DFT results

InGa5P5As (Cm), neutral As self-interstitial (As(i)), 36-atom host supercell, chemical potentials taken from the elemental phases by DFT-r2SCAN → formation energy 3.35 eV
NiAl6 (R-3) by DFT-r2SCAN → density of states within about 0.4 eV of the Fermi level 0.374 states/eV per atom
CaMn2I6 (C2/m) by rVV10 → net spin moment of the cell 30 μB, largest spin moment on one atom 4.533 μB
Hf2Pd3In (P-3m1), Mg substitutional on In (MgIn), site fraction 1/6 by DFT-HSE06 → density of states within about 0.4 eV of the Fermi level 0.469 states/eV per atom
Rb3K3Pd3SiC5 (P31m), two dopants in close proximity by PET-OMat-S (machine-learned potential) → interaction energy of the pair (negative for attraction) -0.699 eV
(11-20) Ga4N3P surface (R3m), film thickness 6.7 Å by DFT-r2SCAN → mean distance to the nearest neighbour 1.941 Å, distance between the film's outermost nuclei 6.441 Å, shortest distance between two atoms 1.851 Å
Cu3Sn (P63/mmc), Hf substitutional on Cu (HfCu), site fraction 1/18 by DFT-PBEsol (remark: doubtful) → substitution energy 0.35 eV
Ca4FeO5 (I4/m) by MS-B86bl (remark: doubtful: it includes the strain energy of another functional's geometry) → formation energy -2.37 eV per atom
(11-20) In3AlAs4 surface (P3m1), film thickness 6.3 Å by DFT-PBEsol → surface energy 0.55 J/m²
La2Au3AgSi4 (P-4m2), neutral O interstitial (O(i)), cell size N_atoms = 30 by DFT-PBEsol → density of states within about 0.4 eV of the Fermi level 0.328 states/eV per atom
Sr5S4Se (C2/m), (100) surface, 6.1 Å film by MACE-MPA-0 (machine-learned potential) → surface energy 1.10 J/m²
(100) SrRhNiSb2 surface (P4/nmm), film thickness 6.7 Å by DFT-r2SCAN → mean distance to the nearest neighbour 2.693 Å, distance between the film's outermost nuclei 4.880 Å, shortest distance between two atoms 2.472 Å
LaNiAgSi2 (P4/nmm) by DFT-PBEsol → density of states within about 0.4 eV of the Fermi level 0.382 states/eV per atom
BaCaZnS3 (Cmcm), Hg substitutional on Zn (HgZn), site fraction 1/6 by PBE0 (remark: doubtful: the step to a band edge, which was taken from another method's bands, may not hold here) → theoretical widest gap near the Fermi level 3.915 eV, theoretical gap between filled and empty levels 3.915 eV
(11-20) V3Cr4 surface (R3m), film thickness 6.1 Å by DFT-r2SCAN → density of states within about 0.2 eV of the Fermi level 1.196 states/eV per atom
SrMnF6 (R-3m), S substitutional on F (SF), site fraction 1/24 by HISS (remark: doubtful: the run may have ended in a false, metastable or unconverged electronic or spin state) → theoretical widest gap near the Fermi level 3.282 eV, theoretical gap between filled and empty levels 3.282 eV, net spin moment of the cell 13 μB
RuCu2Al6 (P-3m1), Li substitutional on Cu (LiCu), site fraction 1/8 by DFT-r2SCAN → lattice constant a 4.052 Å, lattice constant c 10.30 Å, mean distance from the doped site to its 8 nearest neighbours 2.642 Å, change in volume per atom 1.186 %
ZrPb (Pnma) by DFT-PBEsol → theoretical band gap 0.00 eV
(100) SiGe surface (Fmmm), H-terminated 13.7 Å slab by DFT-r2SCAN → electron affinity 3.73 eV
(110) Ru2RhNi2Al5 surface (P4mm), film thickness 4.2 Å by DFT-r2SCAN → surface energy 2.20 J/m²
InGeO3 (P-31m) by r2SCAN-L (remark: doubtful: it includes the strain energy of another functional's geometry) → formation energy -1.61 eV per atom
(001) NaRhF6 surface (Fm-3m), film thickness 8.3 Å by DFT-PBEsol → surface energy 0.08 J/m²
(11-20) YAuSi surface (P63mc), film thickness 4.3 Å by PET-OMAD-S (machine-learned potential) → surface energy 1.47 J/m²
orthorhombic BaSiO3, vanadium substitutional on Si, site fraction 1/8 by DFT-PBEsol → net spin moment of the cell 1 μB, largest spin moment on one atom 0.724 μB
Ga3AlN2As2 (Pm), neutral Al-on-As antisite (next to 4 Ga), 32-atom cell, from the pure elements by DFT-HSE06 (remark: doubtful: it includes the strain energy of another functional's geometry) → formation energy -0.26 eV
RuI3 (P-31m), sheet, 2 layers by MGGAC → work function 5.76 eV
ZnMnSiO5 (P-1) by PBEsol+U (remark: not the ground state) → largest spin moment on one atom 3.108 μB
MgIrRhAl (F-43m), neutral Al-on-Ir antisite, 32-atom cell, from the pure elements by r2SCAN-L (remark: doubtful: it includes the strain energy of another functional's geometry) → formation energy 0.97 eV
K3RbGe2I8 (Amm2) by PET-MAD-S 1.6+D3(BJ) (machine-learned potential) (remark: doubtful: the cell and its end members may not have kept one structure) → energy of mixing from Rb2GeI4 and K2GeI4 in the I4/mmm structure 0.734 meV/atom
Mo4S7Te (P3m1), neutral Mo vacancy (VMo) (site 3 of 4), 36-atom host supercell, chemical potentials taken from the elemental phases by HSE06+D3(BJ) (remark: doubtful: it includes the strain energy of another functional's geometry) → formation energy 7.11 eV
Cu2PtC6N8H6 (P-3m1), Zn substituting for Cu, 1 in 6 by r2SCAN+D3(BJ) → lattice constant a 7.815 Å, lattice constant c 5.669 Å, mean distance from the doped site to its 4 nearest neighbours 1.956 Å, change in volume per atom 1.276 %
Mn2CoGa (F-43m) by DFT-r2SCAN → largest spin moment on one atom 3.676 μB